HSE06 run on Nb7B4C4 (Immm), r2SCAN structure, axes a < b < c finished: mean Fermi velocity v_F = 6.86 ×10⁵ m/s